Simulation summary

| compound | symmetry | system | theory | remark | surface energy σ [J/m2] |
|---|---|---|---|---|---|
| (010) Zr2Ta3Ge4 surface | P2_1/c, No. 14 | d_slab = 13.9 Å | BEEF-vdW | doubtful: it includes the strain energy of another functional's geometry | 2.11 |
| (010) ScInAl2N4 surface | C2/m, No. 12 | d_slab = 6.1 Å | r2SCAN | - | 2.18 |
| (010) Mg2GaGe surface | P2_1/m, No. 11 | d_slab = 6.0 Å | AM05 | doubtful: it includes the strain energy of another functional's geometry | 0.83 |
| (11-20) GaAlBi2 surface | R3m, No. 160 | d_slab = 6.7 Å | PBEsol | - | 0.45 |
| (10-10) ScAg2InO4 surface | P-3m1, No. 164 | d_slab = 11.2 Å | MACE-MPA-0 (machine-learned potential) | - | 0.66 |
| (110) TiTaNbIr surface | F-43m, No. 216 | d_slab = 8.9 Å | LDA | doubtful: it includes the strain energy of another functional's geometry | 2.99 |
| (001) Pt4NiCu4 surface | I4/mmm, No. 139 | d_slab = 3.7 Å | PET-OMat-S (machine-learned potential) | - | 1.79 |
| (001) K2Ag2GeSe4 surface | Fddd, No. 70 | d_slab = 10.7 Å | MACE-MPA-0 (machine-learned potential) | - | 0.17 |
| TiSiO4 | Cmmm | (010) surface, 9.4 Å film | r2SCAN | - | 1.42 |
| (11-20) NiBiTe surface | P3m1, No. 156 | d_slab = 8.0 Å | LDA | doubtful: it includes the strain energy of another functional's geometry | 0.82 |
| (11-20) YAgAl4Ge2 surface | R-3m, No. 166 | d_slab = 6.3 Å | HSE06 | doubtful: it includes the strain energy of another functional's geometry | 1.02 |
| (001) ZrTaW2C4 surface | P2_1/m, No. 11 | d_slab = 9.0 Å | r²SCAN+SOC | doubtful: it includes the strain energy of another functional's geometry | 1.47 |
| (110) Al2SiS surface | I-42d, No. 122 | d_slab = 7.8 Å | PET-OMat-S (machine-learned potential) | - | 0.70 |
| (100) La3Cu surface | Imm2, No. 44 | d_slab = 7.2 Å | HSE06 | doubtful: it includes the strain energy of another functional's geometry | 0.81 |
| (100) BaMg2AgSi surface | I4mm, No. 107 | d_slab = 9.1 Å | PET-OMat-S (machine-learned potential) | - | 0.69 |
| (100) Bi2O2S surface | Pnnm, No. 58 | d_slab = 5.7 Å | SOGGA | doubtful: it includes the strain energy of another functional's geometry | 0.65 |
| (110) Cr3Si4 surface | I4/mmm, No. 139 | d_slab = 8.5 Å | mBEEF | doubtful: it includes the strain energy of another functional's geometry | 1.91 |
| (110) Fr2TlRhF6 surface | Fm-3m, No. 225 | d_slab = 13.1 Å | r2SCAN | - | 0.29 |
| (110) V3Ru surface | Fm-3m, No. 225 | d_slab = 8.4 Å | HISS | doubtful: it includes the strain energy of another functional's geometry | 3.23 |
| (100) TiTa2W2Mo4 surface | C2/m, No. 12 | d_slab = 6.4 Å | HSE06 | doubtful: it includes the strain energy of another functional's geometry | 3.45 |
| (11-20) TiNb3CN3 surface | R3m, No. 160 | d_slab = 6.2 Å | r2SCAN | - | 2.66 |
| (001) Cs2ZrCl4Br2 surface | C2/m, No. 12 | d_slab = 12.2 Å | LDA | doubtful: it includes the strain energy of another functional's geometry | 0.08 |
| (001) AlSn4 surface | Ccce, No. 68 | d_slab = 13.2 Å | SevenNet-0 (machine-learned potential) | - | 0.26 |
| (11-20) Hf4InGaN2 surface | P-6m2, No. 187 | d_slab = 8.0 Å | optB88-vdW | doubtful: it includes the strain energy of another functional's geometry | 2.05 |
| (100) Ga2AlN2As surface | Imm2, No. 44 | d_slab = 5.1 Å | HSE06 | doubtful: it includes the strain energy of another functional's geometry | 1.15 |
| (110) AgAl3 surface | P4/nmm, No. 129 | d_slab = 8.1 Å | mBEEF | doubtful: it includes the strain energy of another functional's geometry | 1.01 |
| LiAgMoO4 | I-4 | (100) surface, 7.6 Å film | PET-MAD-S 1.6 (machine-learned potential) | - | 0.33 |
| (010) Pb5Sn2Se7 surface | C2/m, No. 12 | d_slab = 13.4 Å | MS0 | doubtful: it includes the strain energy of another functional's geometry | 0.26 |
| (010) CoCu7 surface | P2_1/m, No. 11 | d_slab = 5.0 Å | MEAM (force field) | - | 1.43 |
| (10-11) ScCo6Ge4Si2 surface | P6/mmm, No. 191 | d_slab = 7.4 Å | vdW-DF3-opt2 | doubtful: it includes the strain energy of another functional's geometry | 1.97 |
| (11-20) Au2AgInSb surface | P3m1, No. 156 | d_slab = 8.6 Å | r2SCAN | - | 0.54 |
| Nb2MnPd | P4/mmm | (110) surface, 4.1 Å film | HSE06 | doubtful: it includes the strain energy of another functional's geometry | 2.32 |